Formula  Symmetry  Case  Functional  Result
antiperovskite FeCo3N  -  -  PBEsol+DMFT  largest persistent d-electron local moment in the paramagnet 2.813 μB; maximum instantaneous local moment of a d shell 2.937 μB
diiron silicide (Fe2Si)  #164  under biaxial strain of +0.5% in the (0001) plane  PBEsol+DMFT  largest persistent d-electron local moment in the paramagnet 2.306 μB; maximum instantaneous local moment of a d shell 2.577 μB
TaMoSi2C4  #156  P3m1 ordering, 20% unlike pairs  PBEsol+DMFT  largest persistent d-electron local moment in the paramagnet 0.231 μB; maximum instantaneous local moment of a d shell 1.751 μB; QP mass enhancement 1.117
NiGaSe2  #31  -  PBEsol+DMFT  largest persistent d-electron local moment in the paramagnet 0.569 μB; maximum instantaneous local moment of a d shell 1.035 μB; QP mass enhancement 3.214
MnCu2  #11  -  PBEsol+DMFT  largest persistent d-electron local moment in the paramagnet 3.289 μB; maximum instantaneous local moment of a d shell 3.486 μB
Rb2AgRuF6  #225  -  PBEsol+DMFT  largest persistent d-electron local moment in the paramagnet 0.966 μB; maximum instantaneous local moment of a d shell 1.242 μB
Rh3Te4  R-3m  -  PBEsol+DMFT  largest persistent d-electron local moment in the paramagnet 0.075 μB; maximum instantaneous local moment of a d shell 1.174 μB; QP mass enhancement 1.081
B20 chromium monogermanide  -  -0.75% uniaxial deformation along [111]  PBEsol+DMFT  largest persistent d-electron local moment in the paramagnet 0.898 μB; maximum instantaneous local moment of a d shell 2.190 μB; QP mass enhancement 1.950
Ru2IrCo3Ni2  #47  -  PBEsol+DMFT  largest persistent d-electron local moment in the paramagnet 0.867 μB; maximum instantaneous local moment of a d shell 1.647 μB; QP mass enhancement 1.882
Ti2FeIr2PdZnGa  #24  -1.2% uniaxial deformation along [100]  PBEsol+DMFT  largest persistent d-electron local moment in the paramagnet 0.440 μB; maximum instantaneous local moment of a d shell 1.759 μB; QP mass enhancement 1.452
Ru3Ge  #225  with the lattice vectors of Co3Ge  PBEsol+DMFT  largest persistent d-electron local moment in the paramagnet 0.372 μB; maximum instantaneous local moment of a d shell 1.526 μB; QP mass enhancement 1.310
Fe3Pt12Al  #123  +2.25% equibiaxial strain in (001), other strain components zero  PBEsol+DMFT  largest persistent d-electron local moment in the paramagnet 2.942 μB; maximum instantaneous local moment of a d shell 3.071 μB